DFT results

Within r2SCAN+rVV10, tetragonal C8H4CuN4NiS4 in P42/mmc, no. 131 is found to have a maximum phonon frequency of 3227 cm⁻¹, a phonon band centre of 818 cm⁻¹, a Debye temperature from the mean lattice vibrational frequency of 1569 K, a widest phononic band gap of 1641 cm⁻¹, a zero-point energy of 152.1 meV per atom and a constant-volume specific heat (Cv, 298 K) of 0.675 kJ/(kg K).

Experiment gives HfC (Fm-3m) a Debye temperature of 549 K (NaCl type, calorimetric). Within DFT (r2SCAN), rock-salt HfC in Fm-3m is found to have a maximum phonon frequency of 706 cm⁻¹, a phonon band centre of 362 cm⁻¹, a Debye temperature from the mean lattice vibrational frequency of 695 K, a widest phononic band gap of 176 cm⁻¹, a zero-point energy of 67.3 meV per atom and a constant-volume specific heat (Cv, 298 K) of 0.197 kJ/(kg K).

rhombohedral Ac2SiI2 in R-3m, no. 166 was studied in r2SCAN+rVV10, where its maximum phonon frequency equals 275 cm⁻¹, its highest zone-centre LO frequency equals 273 cm⁻¹, its phonon band centre equals 103 cm⁻¹, its Debye temperature from the mean lattice vibrational frequency equals 198 K, its widest phononic band gap equals 51 cm⁻¹ and its zero-point energy equals 19.2 meV per atom.

Within DFT (r2SCAN), orthorhombic chromium phosphide in Pnma, no. 62 (remark: may be too low, without LO-TO splitting) is found to have a maximum phonon frequency of 391 cm⁻¹.

RbMgI3 in Pnma was studied in r2SCAN+rVV10, where its maximum phonon frequency equals 263 cm⁻¹, its highest zone-centre LO frequency equals 263 cm⁻¹, its phonon band centre equals 94 cm⁻¹, its Debye temperature from the mean lattice vibrational frequency equals 180 K, its widest phononic band gap equals 31 cm⁻¹ and its zero-point energy equals 17.4 meV per atom.

Within DFT (r2SCAN), orthorhombic Sr3Mo2N6 in Imm2, no. 44 is found to have a maximum phonon frequency of 934 cm⁻¹, a highest zone-centre LO frequency of 921 cm⁻¹, a phonon band centre of 343 cm⁻¹, a Debye temperature from the mean lattice vibrational frequency of 657 K, a widest phononic band gap of 21 cm⁻¹ and a zero-point energy of 63.7 meV per atom.

monoclinic Sr6FeIr2O12 in C2/m, no. 12 was studied in r2SCAN+U (remark: may be too low, without LO-TO splitting), where its maximum phonon frequency equals 785 cm⁻¹.

Within DFT (r2SCAN), Ba3Bi2RuO9 in P-3c1 (remark: has imaginary modes; may be too low, without LO-TO splitting) is found to have a maximum phonon frequency of 624 cm⁻¹.